DFT (r2SCAN) run on K3I2Br (P-3m1) finished: conduction-band density of states effective mass = 0.37 m_e, hole DOS mass = 4.47 m_e, minimum CB to CB+1 separation ΔE_min around the CBM = 1.20 eV, minimum directional electron effective mass = 0.37 m_e, largest principal value of the conduction-band effective mass tensor = 0.38 m_e, energy separation between the CBM and the opposite-spin conduction band edge = 0.00 eV
r²SCAN+rVV10, without spin-orbit coupling, at 300 K run on MgBe2P2 (P-3m1, #164) finished: conduction-band density of states effective mass = 0.53 m_e, hole DOS mass = 1.12 m_e
DFT (r2SCAN) run on monoclinic ZrMo2O8 (C2/c, #15) finished: conduction-band density of states effective mass = 1.99 m_e, hole DOS mass = 5.74 m_e, minimum CB to CB+1 separation ΔE_min around the CBM = 0.15 eV, minimum directional electron effective mass = 1.22 m_e, largest principal value of the conduction-band effective mass tensor = 2.93 m_e, energy separation between the CBM and the opposite-spin conduction band edge = 0.00 eV
a calculation of effective masses (r²SCAN on HSE06's structure, without spin-orbit coupling) run on Ca4Bi2O9 (P-3c1, #165) finished: conduction-band density of states effective mass = 0.51 m_e, hole DOS mass = 7.22 m_e, average effective mass of holes = 3.88 m_e, minimum CB to CB+1 separation ΔE_min around the CBM = 0.42 eV, minimum directional electron effective mass = 0.53 m_e, largest principal value of the conduction-band effective mass tensor = 0.53 m_e
a calculation of effective masses (r²SCAN on HSE06's structure, without spin-orbit coupling) run on Ti3GeO8 (C222) finished: conduction-band density of states effective mass = 1.81 m_e, hole DOS mass = 5.75 m_e, average effective mass of holes = 3.27 m_e, minimum CB to CB+1 separation ΔE_min around the CBM = 0.37 eV, minimum directional electron effective mass = 0.71 m_e, largest principal value of the conduction-band effective mass tensor = 20.99 m_e
r²SCAN+rVV10 run on CaFe2O4-type SrY2O4 finished: conduction-band density of states effective mass = 0.85 m_e, hole DOS mass = 2.91 m_e, minimum CB to CB+1 separation ΔE_min around the CBM = 0.35 eV, minimum directional electron effective mass = 0.57 m_e, largest principal value of the conduction-band effective mass tensor = 1.32 m_e, energy separation between the CBM and the opposite-spin conduction band edge = 0.00 eV
r²SCAN+rVV10, without spin-orbit coupling, at 300 K run on AgZnInSe3 (C222_1, #20) finished: conduction-band density of states effective mass = 0.09 m_e, hole DOS mass = 0.80 m_e
DFT (r2SCAN) run on SrSiO3 (Pm-3m, #221) finished: conduction-band density of states effective mass = 0.34 m_e, hole DOS mass = 4.28 m_e, minimum CB to CB+1 separation ΔE_min around the CBM = 2.62 eV, minimum directional electron effective mass = 0.34 m_e, largest principal value of the conduction-band effective mass tensor = 0.34 m_e, energy separation between the CBM and the opposite-spin conduction band edge = 0.00 eV
r²SCAN+rVV10, without spin-orbit coupling, at 300 K run on BaPb3Te4 (R-3m, #166) finished: conduction-band density of states effective mass = 0.33 m_e, hole DOS mass = 0.55 m_e
r²SCAN+rVV10 run on InAlS3 (P61) finished: conduction-band density of states effective mass = 1.17 m_e, hole DOS mass = 8.03 m_e, minimum CB to CB+1 separation ΔE_min around the CBM = 0.14 eV, minimum directional electron effective mass = 0.75 m_e, largest principal value of the conduction-band effective mass tensor = 0.79 m_e, energy separation between the CBM and the opposite-spin conduction band edge = 0.00 eV
DFT (r2SCAN) run on MgAl2GeN4 (Pmn2_1, #31) finished: conduction-band density of states effective mass = 0.29 m_e, hole DOS mass = 1.89 m_e, minimum CB to CB+1 separation ΔE_min around the CBM = 1.88 eV, minimum directional electron effective mass = 0.29 m_e, largest principal value of the conduction-band effective mass tensor = 0.31 m_e, energy separation between the CBM and the opposite-spin conduction band edge = 0.00 eV
r²SCAN+rVV10 run on Mg(ClO4)2 (P21/c) finished: conduction-band density of states effective mass = 0.69 m_e, hole DOS mass = 7.32 m_e, minimum CB to CB+1 separation ΔE_min around the CBM = 1.13 eV, minimum directional electron effective mass = 0.61 m_e, largest principal value of the conduction-band effective mass tensor = 0.85 m_e, energy separation between the CBM and the opposite-spin conduction band edge = 0.00 eV